Simulation summary

| Crystal | Space group | Case | Functional | Remark | Result |
|---|---|---|---|---|---|
| Ga₂O₃ (gallium oxide) | C2/m | (010) cleavage, β-gallia-type structure, axes b < c < a, β = 104°, cut between atomic planes 1.52 Å apart, with Ga and O outermost on both sides | r2SCAN meta-GGA | - | rigid-body separation energy E_sep at a crack opening of 1.4 Å 3.950 J/m^2; rigid-body separation energy E_sep at a crack opening of 1.9 Å 4.503 J/m^2; rigid-body separation energy E_sep at a crack opening of 2.6 Å 4.827 J/m^2; rigid-body separation energy E_sep at a crack opening of 3.6 Å 4.963 J/m^2; decohesion energy for complete rigid separation 5.013 J/m^2 |
| α-quartz germanium dioxide | - | aluminum–silicon complex (Al_Ge–Si_Ge), charge 0, spin 1/2, about C1 symmetry, nucleus: Ge with 4 O at 1.73 to 1.75 Å, 3.72 Å from the atom with the most spin | PBEsol on HSE06 geometries | HSE06, which gave the structure, may spread the hole too far; the isotropic part lacks core polarization | a_iso(⁷³Ge) 0.63 MHz; ⁷³Ge anisotropic hf coupling A_aniso (A∥ = A_iso + 2A_aniso) -0.05 MHz |
| the transition state of the gas-phase abstraction Rh(MeCp)(chd) + O → Rh(cyclo[C(CH2)CHCHCHCH])(chd) + OH | - | triplet path; chd: 1,3-cyclohexadiene | ωB97X-D3(BJ) | - | C-H distance (breaking bond) 1.36 Å; MBO(C–H) for the breaking bond 0.54; O-H distance (forming bond) 1.22 Å; Mayer bond order (MBO) of the O–H bond being formed 0.48 |
| GaN (gallium nitride) | - | germanium–nitrogen complex (Ge_Ga–Nᵢ), net spin 1 μB at charge +1 and 0 μB at charge 0 | HISS | this method missed its lab check | charge-state transition level (+/0) referenced to the VBM 2.21 eV; donor ionization energy (+/0) 1.85 eV |
| pristine Ge(100) in the p(2×2) buckled-dimer reconstruction after an uptake of 12.5 Br atoms nm⁻² | - | recoil ejection of GeBr2 from the surface, kick along the outward normal to the group GeBr2 as a whole, which has 2 Ge-Ge bonds to the surface and whose Ge lies 1.57 Å below the highest atom, 1.28 nm² cell at 0 K | r2SCAN molecular dynamics | not checked against measurements | estimated outward kinetic energy of the ejected GeBr₂ after a recoil of 3.29 eV 0.16 eV |
| GaAs | F-43m | ordered alloy with Si on 1 of 8 Ga sites, neutral Ga7SiAs8 cell of symmetry F-43m, in shear on (111) along [11-2], other stresses relaxed | r2SCAN meta-GGA | - | shear stress (true) at 21% applied shear strain 3.86 GPa; shear stress (true) at 24.5% applied shear strain 4.42 GPa; shear stress (true) at 28% applied shear strain 4.86 GPa; shear stress (true) at 31.5% applied shear strain 5.17 GPa; shear stress (true) at 35% applied shear strain 5.42 GPa; shear stress (true) at 38.5% applied shear strain 5.60 GPa |
| self-trapped holes (a peroxide at charge +2) in amorphous In-Ga-Zn oxide (In:Ga:Zn = 2:1:2) | - | on atoms within a few Å of an O site at the top of the valence band, originally bonded to Zn at 1.91 Å, Zn at 1.95 Å, In at 2.04 Å, Zn at 2.22 Å | HSE06 hybrid DFT | a learned potential made the glass; not checked against measurements, and a related check on crystals missed; a single hole may be bound too weakly; one site in one model | charge-state transition level (2+/+) under the CBM 1.28 eV; charge-state transition level (2+/+) referenced to the VBM 1.10 eV |
| bare Ru(101̄0) substrate | - | ordered monolayer of the carboxylic acid C9H18O2 (R-COOH → RCOO* + ½ H2, R = octyl) | BEEF-vdW on rev-vdW-DF2 geometries | not checked against measurements; a small difference, which magnifies errors | energy change per molecule added on taking the packing density from 3.49 to 4.36 per nm² (negative if energy is released) -2.3 eV |